At the ωB97M(2)//PBE0-D3(BJ) level, the gas-phase reaction Sn(OiPr)2 → Sn(OH)(OiPr) + propene (remark: not checked against measurements) shows a ΔH‡ (298 K), one step of 254.4 kJ/mol. According to r²SCAN+rVV10 with PBEsol's Born charges and ε∞, TiO₂ with a rutile-type crystal structure ((001) film at +2% biaxial strain, space group I-4, the ideal rutile cell's axes a ≤ b, single domain at 0 K and fixed strain) (remark: this method missed its lab check; the field probably drives it into or near another form; its symmetry isn't settled; undoped rutile TiO2 comes out much too soft) has a large-signal εr (E ⊥ film plane, ±1 MV/cm) of 428, a field-induced polarization perpendicular to the film at 1 MV/cm of 37.78 μC/cm2 and an out-of-plane energy storage density at 1 MV/cm of 23.29 J/cm³. At the DFT-HSE06 level, interstitial O next to interstitial O in beta-Ga2O3 (C2/m) (charge +1, spin 1/2, about C1 symmetry, nucleus: O with 1 O at 1.43 Å and 1 Ga at 1.86 Å, part of the defect, 2.53 Å from the atom with the most spin) (remark: this charge is never the stable one) shows an a_iso(¹⁷O) of -0.34 MHz, an anisotropic ¹⁷O hyperfine coupling constant b (A∥ = a + 2b) of -1.72 MHz, an eQV_zz/h at the ¹⁷O nucleus of -19.7 MHz, a quadrupole asymmetry parameter of 0.42, a site spin magnetisation (Voronoi-cell integration) of 0.006 electrons and an atomic p spin population ρp (PAW sphere) of 0.006 electrons. According to transition-state theory on optB88-vdW//r²SCAN+rVV10, the reaction Ru(tmm)(CO)3 → Ru(tmm)(CO)3* (between the inhibitors; Ru(tmm)(CO)3 = tricarbonyl(trimethylenemethane)ruthenium) at a full inhibitor layer of (dimethylamino)trimethylsilane (bound by SiMe3(NMe2) → SiC5H14N* + ½ H2; 2.0 per nm²) on bare molybdenum(110) (1.54 nm² cell, gas at 10 Pa) (remark: not checked against measurements; from a constrained structure, not a true saddle; its electronic state is in doubt; the inhibitors move aside, over an unknown barrier; the top may be a constrained point on the way into the layer; with estimated vibrations) has a log10 of net reaction events per site per second at 150 °C, disregarding competing reactions of -4.1, a log10 of net reaction events per site per second at 250 °C, disregarding competing reactions of -3.7 and a log10 of net reaction events per site per second at 350 °C, disregarding competing reactions of -3.4. At the HSE06-D3//r²SCAN+rVV10 level, B2H6 adsorbed on amorphous InGaZnO4 with 6.9 OH per nm² (coverage 0.86 per nm², reacted: split into B2H5 (on O) and H (on Ga), 1 B-H bond opened) (remark: not checked against measurements; one small patch, and a learned potential made the glass; the surface is metastable, as it has a lower form; other products may be lower) shows an adsorption energy of the reacted state relative to the gas-phase molecule (negative if exothermic) of -1.39 eV. According to DFT-r2SCAN, tetragonal (P42/nmc) ZrO₂ co-doped with Y on 6.25% and Ga on 6.25% of the cation sites, with compensating vacancies on 3.12% of the O sites (stress-free, one quasi-random Zr28Y2Ga2O62 cell) (remark: the same calculation in r2SCAN+rVV10 missed its lab check) has a ΔE relative to the polar Pca2_1 phase of -24.3 meV per formula unit. At the DFT-PBEsol level, Si-doped polar orthorhombic Hf₀.₅Zr₀.₅O₂ (Pca2₁) with Si on 6.25% of cation sites ((111) film at 0% biaxial strain, one quasi-random Hf15Zr15Si2O64 cell, uniform polarization reversal through the tetragonal structure) (remark: not checked against measurements; the tetragonal structure is distorted) shows an energy barrier to polarisation reversal, ΔEb of 26.6 meV per formula unit, an energy offset of the reversed-polarization state from the starting state, without dopant migration of 9.6 meV per formula unit and a half the switched polarization along c of 45.5 μC/cm2. According to B2GP-PLYP-D3(BJ)//ωB97X-D3(BJ), the gas-phase dissociative ionization e⁻ + SiH2(PMe3) → SiH2 + PMe3⁺ + 2 e⁻ (remark: not checked against measurements) has a thermodynamic threshold (T = 0 K) of 9.38 eV. According to r²SCAN+rVV10, a freestanding Al₂O₃ thin film with (001) surfaces and 7 cation layers derived from the bulk θ structure (C2/m) (indexed on a 11.8 × 2.9 × 5.6 Å cell, bare) (remark: not checked against measurements) has an average Bader charge on the cations of cation plane 1, counting from the surface of higher vacuum energy of 2.49 e, an average Bader charge on the cations of cation plane 2, counting from the surface of higher vacuum energy of 2.50 e, an average Bader charge on the cations of cation plane 3, counting from the surface of higher vacuum energy of 2.50 e, an average Bader charge on the cations of cation plane 4, counting from the surface of higher vacuum energy of 2.50 e, an average Bader charge on the cations of cation plane 5, counting from the surface of higher vacuum energy of 2.50 e and an average Bader charge on the cations of cation plane 6, counting from the surface of higher vacuum energy of 2.50 e. According to RPBE on rescaled r²SCAN geometries (VASP), palladium replacing gold at the intrinsic stacking fault on the (111) plane in Au (gold) (Fm3̄m) (relative to its site in the bulk) (remark: not checked against measurements) has a relative energy of the site with local hexagonal stacking at a distance of 1.2 Å from the middle of the fault of 0.048 eV, a site energy at 3.6 Å from the fault center (cubic stacking) of 0.020 eV and a site energy at 6.0 Å from the fault center (cubic stacking) of 0.004 eV. According to transition-state theory on r²SCAN+rVV10, the reaction [C2H3O2]* + Ru(dmbd)(CO)3 → [C2H3O2]Ru(dmbd)(CO)2* + CO (Ru(dmbd)(CO)3 = tricarbonyl(2,3-dimethylbutadiene)ruthenium) at a full inhibitor layer of acetic acid (bound by AcOH + OH* → C2H3O2* + H2O; 3.4 per nm²), less one molecule per cell, on non-crystalline SiO₂ with 4.1 surface OH groups per square nanometer (1.45 nm² cell, gas at 10 Pa) (remark: not checked against measurements; an unconfirmed saddle; one patch of a glass that a learned potential made; the slab has a lower form; with estimated vibrations) has an Arrhenius activation energy for reaction from the adsorbed state (250 °C) of 1.70 eV, a lg(A/s⁻¹) for the forward reaction of the adsorbed reactant, T = 250 °C of 14.0, a log10 of the first-order rate constant for reaction of the adsorbed species, in s⁻¹, at 250 °C of -2.4, a log10 kr (reverse reaction, kr in s⁻¹) at 250 °C of 9.0 and a lg of the reactive collision probability at the surface at 250 °C of -14.8. At the scalar-relativistic r²SCAN level, an isolated pair of neutral Cl and Pb atoms (lowest electronic state found) shows an energy of the highest occupied orbital at an internuclear distance of 0.3 Å of -2.78 eV, an energy of the highest occupied orbital at an internuclear distance of 0.35 Å of -2.74 eV, an energy of the highest occupied orbital at an internuclear distance of 0.4 Å of -3.32 eV, an energy of the highest occupied orbital at an internuclear distance of 0.45 Å of -2.40 eV, an energy of the highest occupied orbital at an internuclear distance of 0.5 Å of -2.25 eV and an energy of the highest occupied orbital at an internuclear distance of 0.6 Å of -3.51 eV. According to DFT-r2SCAN, an Mo atom occupying an Ti site in amorphous TiSi (mean over sites) (remark: a learned potential made the glass) has a Bader charge of Mo of 0.05 e, a Bader volume of Mo of 17.1 Å^3, a magnetic moment per Mo atom of 0.0 μB and a NN distance around Mo of 2.50 Å. According to DFT-PBEsol, antimony incorporated on the carbon sublattice (Sb_C) in beta-carborundum (charge +1) has an on-site IFC of Sb (isotropic) of 26.2 eV/Å². According to PBE0-D3(BJ)/SMD//B3LYP-D4, the aqueous oxidation of the Si-Si bond of Si(SiH3)(CH3)(OH)-SiH3 (a cluster model of silicon with carbon) by peracetic acid (3 further explicit waters, etchant at 1 mol/L, multistep oxidation) (remark: this method missed its lab check) has a Δ‡G at 25 °C (greatest increase from the reactants or any preceding local minimum) of 100.7 kJ/mol and a log10 of the per-bond transition state theory rate in s⁻¹ at 25 °C in 1 M etchant of -4.9. At the optB88-vdW//rev-vdW-DF2 level, the reaction acac* → CH3C(O)CHC(CH2)O* + H* on Cu(111) (acac: acetylacetonate) (remark: not checked against measurements) shows a reaction energy at infinite separation of the adsorbed species of 0.57 eV. According to r²SCAN+rVV10, RuCp2 adsorbed on hydroxylated monoclinic HfO2(001), with 7.6 bridging OH per nm² (coverage 0.95 per nm², intact) has a shortest non-bonded adsorbate Ru to surface H distance of 2.59 Å and a largest Δr(Ru–C) upon adsorption of 0.024 Å. According to ωB97X-D3(BJ), gaseous Si(GeH3)Cl3⁻ (doublet, anion of: trichloro(germyl)silane) has a d(Si–Ge) of 2.370 Å, a shortest distance from the central silicon atom to a ligand chlorine atom of 2.117 Å, a maximum centre-to-ligand Si–Cl distance of 2.273 Å, a smallest angle subtended at silicon by two bonded chlorine atoms of 97 degrees, a widest Cl–Si–Cl angle of 160 degrees and a smallest Cl–Si–Ge valence angle of 95 degrees. According to DD-PBE0, O_i in a-In-Ga-Zn-O (In:Ga:Zn = 4:2:3) (at a site where it rests at charge 0 as a peroxide ion, with O bonded to In at 2.11 Å, In at 2.29 Å, and O bonded to In at 2.17 Å, In at 2.21 Å) (remark: a learned potential made the glass; not checked against measurements, and a related check on crystals missed; a single hole may be bound too weakly; one site in one model) has an Ec − ε(-1/0) of 0.67 eV, an Ec − ε(-2/-1) of 1.18 eV, an ε(-1/0) − Ev of 2.39 eV and an ε(-2/-1) − Ev of 1.89 eV. At the transition-state theory on ωB97M-V//PBE0-D3(BJ) level, the gas-phase reaction ScEt3 + NH3 → ScEt2(NH2) + C2H6 (remark: not checked against measurements; the reactants first form a complex; the barrier from the reactants' complex may be much higher) shows a log10 of the rate per molecule in s⁻¹ at a co-reactant partial pressure of 100 Pa and 200 °C of 6.5, a log10 of the rate per molecule in s⁻¹ at a co-reactant partial pressure of 100 Pa and 300 °C of 5.8 and a log10 of the rate per molecule in s⁻¹ at a co-reactant partial pressure of 100 Pa and 400 °C of 5.3. According to DFT-r2SCAN, an In atom (neighbours O at 2.10, 2.12, 2.12, 2.23, 2.28 and 2.46 Å; nearest metal Ga at 2.93 Å; 5.3 Å from the defect) at an O vacancy (charge +1; the missing O was bonded to 2 In and 1 Ga; nearest metals In at 1.7 Å, In at 2.1 Å, Ga at 2.1 Å, Ga at 3.2 Å and Zn at 3.4 Å) in amorphous InGaZnO_x (In/Ga/Zn molar ratio 2/1/2) (remark: a learned potential made the glass; it may ionize in a larger cell; this form is never the stable one in HSE06) has a s-channel spin population in the atom's projector augmented-wave sphere of 0.003 electrons, a p-electron spin moment of the atom within its PAW sphere of 0.001 electrons and a spin-up minus spin-down d occupation in the atom's PAW sphere of 0.001 electrons. At the LAK level, La₂Zn₁₇ (R3̄m) (r2SCAN structure) shows a specific Sharvin conductance, (0001) plane of 0.355 ×10¹⁵ S/m², a specific Sharvin conductance, (101̄0) plane of 0.343 ×10¹⁵ S/m², a specific Sharvin conductance, (112̄0) plane of 0.337 ×10¹⁵ S/m² and a specific Sharvin conductance, (101̄1) plane of 0.346 ×10¹⁵ S/m². At the PBEsol ΔSCF on r²SCAN geometries level, a substitutional gallium atom next to interstitial fluorine (Ga_Si–Fᵢ) in diamond cubic elemental silicon (Fd3̄m) (charge 0, atom: F with 1 Si at 1.66 Å and 1 Ga at 1.99 Å, part of the defect) (remark: such values missed their lab check, which had only other elements; one k-point can split like atoms by about 0.3 eV) shows a F 1s binding energy minus that of interstitial fluorine in charge state +1 of -1.42 eV. At the r²SCAN+rVV10//rev-vdW-DF2 level, the elementary step CHCH₂OH* + O* → CCH₂OH* + OH* on Ru(0001) (remark: not checked against measurements) shows a reaction energy at infinite separation of the adsorbed species of 0.26 eV. At the B2GP-PLYP-D3(BJ)//ωB97X-D3(BJ) level, the reaction InCl₂(NH₂)(g) + e⁻ → InCl(NH₂)⁻(g) + Cl(g) (remark: not checked against measurements) shows a thermodynamic threshold (T = 0 K) of 1.20 eV. At the RPBE on rescaled r²SCAN geometries level, a free-standing 0.73 nm thick (11-20) film of TaN (P-6m2) (5 atomic layers, 300 K, current along [1-100]) (remark: not checked against measurements; functionals differ widely on its moments; very sensitive to the Fermi level) shows a ballistic Landauer conductance per width of 1.10 G₀/nm, a ballistic conductance per unit cross-sectional area of 0.115 ×10¹⁵ S/m², a ballistic conductance per area normalized to the bulk value of 2.78, a σ/σ_bulk (same constant τ) of 0.795 and a relative contribution of the higher-conductance spin channel to the ballistic conductance of 50 %. According to r²SCAN-D4//PBE0-D3(BJ), the gas-phase reaction AlCl2(NHiPr) → AlCl2(NH2) + propene (remark: not checked against measurements) has a ΔH‡ (298 K), one step of 300.9 kJ/mol. According to DFT-r2SCAN, an isolated [001] nanowire with a diameter of 0.96 nm, made of CuAl₂ (copper dialuminide) (I4/mcm) (24 atoms per repeat, as Al16Cu8) (remark: partly reconstructed from the ideal cut) has a Fermi-level DOS per atom of 0.264 states/(eV atom). At the HISS level, V_O with added N near the a-HfO₂/a-In₂O₃ interface (2.4 Å into the amorphous In2O3 from interface 1) (remark: one site in one model; the glass itself may hold the carrier; includes a wider rearrangement of the stack; the same calculation in HSE06 missed its lab check) shows a defect level (+4/+2) above EV of a-In₂O₃ of 2.33 eV and a defect level (+2/-1) above EV of a-In₂O₃ of 2.67 eV. At the r²SCAN+rVV10 level, free-standing defect-free h-BN monolayer with one Ti adatom, at 2% biaxial tensile strain (at the transition state for passing through) shows an absolute out-of-plane displacement from the sheet mid-plane of 0.14 Å, a Bader charge of Ti of 1.56 e, a Hirshfeld-partitioned spin magnetization on Ti of 0.74 μB, a M_tot of 0 μB, a distance of closest approach between Ti and N atoms of 1.91 Å and a distance of closest approach between Ti and B atoms of 2.06 Å. At the DFT-HSE06 level, a Si atom (bonded to 4 O at 1.59 to 1.65 Å; 3.5 Å from the defect's centre; 2.2 Å into the amorphous SiO2 from the interface) at an O vacancy (charge 0; 1.2 Å into the amorphous Al2O3 from the interface) in a stack of a-Al₂O₃/a-SiO₂ stack (remark: one small model of the interface) shows a ground-state IAO charge of Si of 1.83 e. At the DFT-r2SCAN level, one added water molecule (whole or as two hydroxyls) in amorphous In-Zn oxide (In:Zn = 1:3) (charge 0, as two hydroxyls, with O bonded to Zn at 2.00 Å, Zn at 2.02 Å, Zn at 2.04 Å, and O bonded to In at 2.16 Å, Zn at 2.21 Å, Zn at 2.26 Å) (remark: a learned potential made the glass) shows a highest harmonic frequency from a partial Hessian of the defect atoms only of 3703 cm-1 and a Bader charge averaged over those O atoms of -1.27 e.